Computed values

Sr<sub>2</sub>TiZrO<sub>6</sub> (I4/m, tetragonal); DFT-PBEsol (remark: without LO-TO splitting); highest Γ-point phonon frequency: 807 cm⁻¹
CaCuGaP<sub>2</sub> (I-4m2, tetragonal); WC; C11: 170.4 GPa; C12: 33.32 GPa; C13: 38.59 GPa; C33: 119.5 GPa; C44: -5.28 GPa
Ba4InNbO8 (C2/m), at 3 GPa; HSE06@PBE; calculated energy gap: 4.2 eV
CuNi<sub>2</sub>O<sub>3</sub> (Cmmm, orthorhombic); DFT-PBE; net magnetic moment μ: 0.6 μ_B/atom
ordered W<sub>0.5</sub>Mo<sub>0.5</sub>N (P3m1, trigonal); DFT-PBE; electronic DOS in a window of about ±0.4 eV centered on the Fermi energy: 0.398 states/eV per atom
LiSrGaP<sub>2</sub> (I-4m2, tetragonal), +1% uniaxial strain along [110]; SevenNet-l3i5 (machine-learned potential) (remark: without LO-TO splitting); highest Γ-point phonon frequency: 416 cm⁻¹
Pt<sub>3</sub>In (Pm-3m, cubic), on the lattice of Cd3In; DFT-PBEsol; electronic DOS in a window of about ±0.2 eV centered on the Fermi energy: 1.278 states/eV per atom; mean Fermi velocity ⟨v<sub>F</sub>⟩: 2.359 10⁵ m/s
Ga5ScN6 (R3); DFT (r2SCAN); ΔE<sub>f</sub>: -0.8 eV per atom